HF + SiF(OH)(OSiH<sub>3</sub>)<sub>2</sub> reaction yielding SiH<sub>3</sub>(OH) + SiF<sub>2</sub>(OH)(OSiH<sub>3</sub>) in water, undissociated solutes at 1 mol L⁻¹ in pure water, no explicit solvent molecules by ωB97M-V/C-PCM//B3LYP-D4 (remark: checked against only a few measurements) => ΔG at 25 °C -19.5 kJ/mol
aqueous reaction Si(OH)2(OSiH3)(CH=CH2) + HF → SiF(OH)2(CH=CH2) + SiH3(OH), undissociated solutes at 1 mol L⁻¹ in pure water, no explicit solvent molecules by DLPNO-CCSD(T)/CBS//B3LYP-D4 plus ωB97M-V/SMD solvation (remark: checked against only a few measurements; the continuum hydrates HF too weakly) => ΔG at 25 °C -30.1 kJ/mol
the aqueous reaction H2O + SiH3Cl → HCl + SiH3(OH), undissociated molecules at 1 mol/L in pure water, no explicit solvent by DLPNO-CCSD(T)/CBS//B3LYP-D4 plus ωB97M-V/SMD solvation (remark: checked against only a few measurements) => ΔG at 25 °C 6.6 kJ/mol
the aqueous reaction CH3C(O)OOH + SiH2(OH)(SiH2SiH3) → CH3COOH + SiH2(OH)(OSiH2SiH3), undissociated molecules at 1 mol/L in pure water, no explicit solvent by PBE0-D3(BJ)/SMD//B3LYP-D4 (remark: checked against only a few measurements) => ΔG at 25 °C -497.2 kJ/mol
CH<sub>3</sub>C(O)OOH + SiHF<sub>3</sub> reaction yielding CH<sub>3</sub>COOH + SiF<sub>3</sub>(OH) in water, undissociated solutes at 1 mol L⁻¹ in pure water, no explicit solvent molecules by LC-ωPBE-D3(BJ)/SMD//B3LYP-D4 (remark: checked against only a few measurements) => ΔG at 25 °C -447.3 kJ/mol
aqueous reaction H3PO4 + In(OH)2(OGa(OH)2(H2O))(H2O) → P(O)(OH)2(OGa(OH)2(H2O)) + In(OH)3(H2O), undissociated solutes at 1 mol L⁻¹ in pure water, no explicit solvent molecules by DLPNO-CCSD(T)/CBS//B3LYP-D4 plus ωB97M-V/SMD solvation (remark: checked against only a few measurements) => ΔG at 25 °C -4.3 kJ/mol
the aqueous reaction SiF(OSiH3)3 + H2O → HF + Si(OH)(OSiH3)3, undissociated molecules at 1 mol/L in pure water, no explicit solvent by r2SCAN-D4/SMD//B3LYP-D4 (remark: checked against only a few measurements; the continuum hydrates HF too weakly) => ΔG at 25 °C 34.5 kJ/mol
Si(OH)<sub>3</sub>(CH<sub>2</sub>CH<sub>3</sub>) + HF reaction yielding CH<sub>3</sub>(CH<sub>3</sub>) + SiF(OH)<sub>3</sub> in water, undissociated solutes at 1 mol L⁻¹ in pure water, no explicit solvent molecules by ωB97M-V/C-PCM//B3LYP-D4 (remark: checked against only a few measurements) => ΔG at 25 °C -145.0 kJ/mol
aqueous-phase reaction between HF and Ti(OH)<sub>3</sub>(OSi(OH)<sub>3</sub>) producing Si(OH)<sub>4</sub> and TiF(OH)<sub>3</sub>, undissociated solutes at 1 mol L⁻¹ in pure water, no explicit solvent molecules by PBE0-D3(BJ)/SMD//B3LYP-D4 (remark: checked against only a few measurements; the continuum hydrates HF too weakly) => ΔG at 25 °C -42.4 kJ/mol
aqueous reaction Si(OH)2(OSiH3)(C(CH3)3) + HF → SiF(OH)2(C(CH3)3) + SiH3(OH), undissociated solutes at 1 mol L⁻¹ in pure water, no explicit solvent molecules by PBE0-D3(BJ)/SMD//B3LYP-D4 (remark: checked against only a few measurements; the continuum hydrates HF too weakly) => ΔG at 25 °C -32.2 kJ/mol
Si(OCH<sub>3</sub>)<sub>3</sub>(CH<sub>2</sub>CH<sub>2</sub>CH<sub>3</sub>) + H<sub>2</sub>O reaction yielding Si(OH)(OCH<sub>3</sub>)<sub>2</sub>(CH<sub>2</sub>CH<sub>2</sub>CH<sub>3</sub>) + CH<sub>3</sub>OH in water, undissociated solutes at 1 mol L⁻¹ in pure water, no explicit solvent molecules by ωB97M-V/C-PCM//B3LYP-D4 (remark: checked against only a few measurements) => ΔG at 25 °C -9.6 kJ/mol
the aqueous reaction SiF(OSiH3)3 + H2O → SiH3(OH) + SiF(OH)(OSiH3)2, undissociated molecules at 1 mol/L in pure water, no explicit solvent by PBE0-D3(BJ)/SMD//B3LYP-D4 (remark: checked against only a few measurements) => ΔG at 25 °C 6.0 kJ/mol
reaction H<sub>2</sub>O + [PH(O)<sub>2</sub>F]⁻ → HF + [PH(O)<sub>2</sub>(OH)]⁻ in aqueous solution, undissociated solutes at 1 mol L⁻¹ in pure water, no explicit solvent molecules by PBE0-D3(BJ)/SMD//B3LYP-D4 (remark: checked against only a few measurements; the continuum hydrates HF too weakly) => ΔG at 25 °C 28.6 kJ/mol
aqueous-phase reaction between HCl and Sn(OH)<sub>3</sub>(OIn(OH)<sub>2</sub>(H<sub>2</sub>O)) producing In(OH)<sub>3</sub>(H<sub>2</sub>O) and SnCl(OH)<sub>3</sub>, undissociated solutes at 1 mol L⁻¹ in pure water, no explicit solvent molecules by ωB97M-V/SMD//B3LYP-D4 (remark: checked against only a few measurements) => ΔG at 25 °C -55.6 kJ/mol, electronic energy of reaction -38.4 kJ/mol
the aqueous reaction H11N7Si4 (SMILES N[Si]12N[SiH]3N[SiH](N[SiH](N3)N1)N2) + H3PO4 → H14N7O4PSi4 (SMILES N[SiH]1N[SiH]2N[SiH](N1)N[Si](N)(OP(=O)(O)O)N2), undissociated molecules at 1 mol/L in pure water, no explicit solvent by ωB97M-V/SMD//B3LYP-D4 (remark: checked against only a few measurements) => ΔG at 25 °C -129.6 kJ/mol, electronic energy of reaction -188.2 kJ/mol
aqueous-phase reaction between HBr and Ti(OH)<sub>3</sub>(OTi(OH)<sub>3</sub>) producing TiBr(OH)<sub>3</sub> and Ti(OH)<sub>4</sub>, undissociated solutes at 1 mol L⁻¹ in pure water, no explicit solvent molecules by DLPNO-CCSD(T)/CBS//B3LYP-D4 plus ωB97M-V/SMD solvation (remark: checked against only a few measurements) => ΔG at 25 °C -18.9 kJ/mol
H<sub>3</sub>PO<sub>4</sub> + Si(OH)<sub>3</sub>(OBF(OH)) → P(O)(OH)<sub>2</sub>(OBF(OH)) + Si(OH)<sub>4</sub> (in aqueous solution), undissociated solutes at 1 mol L⁻¹ in pure water, no explicit solvent molecules by ωB97M-V/SMD//B3LYP-D4 (remark: checked against only a few measurements) => ΔG at 25 °C 7.8 kJ/mol, electronic energy of reaction 10.2 kJ/mol
the aqueous reaction H2O2 + SiH(SiH3)3 → H2O + SiH(SiH3)2(OSiH3), undissociated molecules at 1 mol/L in pure water, no explicit solvent by r2SCAN-D4/SMD//B3LYP-D4 (remark: checked against only a few measurements) => ΔG at 25 °C -464.6 kJ/mol
aqueous reaction H3PO4 + [Si(OH)3(OIn(OH)3)]⁻ → [P(O)(OH)2(OIn(OH)3)]⁻ + Si(OH)4, undissociated solutes at 1 mol L⁻¹ in pure water, no explicit solvent molecules by PBE0-D3(BJ)/SMD//B3LYP-D4 (remark: checked against only a few measurements) => ΔG at 25 °C -47.0 kJ/mol
the aqueous reaction H2O + SiF(OH)3 → HF + Si(OH)4, undissociated molecules at 1 mol/L in pure water, no explicit solvent by ωB97M-V/C-PCM//B3LYP-D4 (remark: checked against only a few measurements) => ΔG at 25 °C 31.8 kJ/mol
H<sub>2</sub>O + SiH(OH)<sub>3</sub> reaction yielding Si(OH)<sub>4</sub> + H<sub>2</sub> in water, undissociated solutes at 1 mol L⁻¹ in pure water, no explicit solvent molecules by LC-ωPBE-D3(BJ)/SMD//B3LYP-D4 (remark: checked against only a few measurements) => ΔG at 25 °C -84.6 kJ/mol
HF + Ge(OH)<sub>2</sub>(SiH<sub>3</sub>)<sub>2</sub> reaction yielding GeF(OH)<sub>2</sub>(SiH<sub>3</sub>) + SiH<sub>4</sub> in water, undissociated solutes at 1 mol L⁻¹ in pure water, no explicit solvent molecules by LC-ωPBE-D3(BJ)/SMD//B3LYP-D4 (remark: checked against only a few measurements; the continuum hydrates HF too weakly) => ΔG at 25 °C -64.5 kJ/mol
the aqueous reaction H2O + [PH(O)2(OPH(O)(OH))]⁻ → PH(O)(OH)2 + [PH(O)2(OH)]⁻, undissociated molecules at 1 mol/L in pure water, no explicit solvent by ωB97M-V/C-PCM//B3LYP-D4 (remark: checked against only a few measurements) => ΔG at 25 °C 7.0 kJ/mol
aqueous-phase reaction between HF and As(OH)<sub>2</sub>(OAs(OH)<sub>2</sub>) producing AsF(OH)<sub>2</sub> and As(OH)<sub>3</sub>, undissociated solutes at 1 mol L⁻¹ in pure water, no explicit solvent molecules by LC-ωPBE-D3(BJ)/SMD//B3LYP-D4 (remark: checked against only a few measurements; the continuum hydrates HF too weakly) => ΔG at 25 °C -38.8 kJ/mol